DFT results

Calculations on Ru in an interstitial position (Ru<sub>i</sub>) in indium antimonide with HSE (remark: a lower state may be missing; the guest may have taken a host atom's site; this method missed its lab check) yield a highest stable charge state of 1 e and a minimum stable charge q<sub>min</sub> of 0.00 e.

With HSE06 on r2SCAN+rVV10 geometries, we obtain for tetragonal (P42/nmc) Hf0.5Zr0.5O2 with Ta on 3.12% of the cation sites and N on 1.56% of the anion sites (stress-free, one quasi-random Zr16Hf15TaO63N cell) (remark: not checked against measurements) a highest occupied energy level vs. that of the polar Pca2_1 polymorph, aligned on the anions of -0.07 eV and a lowest unoccupied level relative to that of the polar Pca21 phase, aligned at the anions of 0.20 eV.

Calculations on the first-formed intermediate in the aqueous reaction of HF with the InP model cluster InCl<sub>2</sub>(H<sub>2</sub>O)-PH<sub>2</sub> that cleaves the indium–phosphorus bond (3 further explicit waters, etchant at 1 mol/L, a path on which the metal first binds the new group; at this point: with the bond whole and a new group other than water on the metal) with ωB97M-V/SMD//B3LYP-D4 yield a Wiberg bond order between the central In and the leaving P of 0.94, an IAO charge on the central In atom of 1.11 e, a q<sub>IAO</sub>(leaving P) of -0.22 e and a Wiberg bond order of the new In–F bond of 0.36.

With HSE06 on r2SCAN geometries, we obtain for an O atom (bonded to 4 Zn; 2.49 Å from the defect) at an O vacancy holding one H (charge +1; as H on metal; the missing O was bonded to 1 In and 3 Zn; nearest metals Zn at 1.9 Å, In at 2.1 Å, Zn at 2.3 Å, Zn at 2.8 Å and Zn at 3.2 Å) in amorphous In-Zn mixed oxide with a molar In-to-Zn ratio of 1:3 (remark: such values missed their lab check; a learned potential made the glass) a ¹⁷O C_Q of 2.97 MHz.